Fe5Mn [No. 65] by DFT-r2SCAN => bulk modulus 149 GPa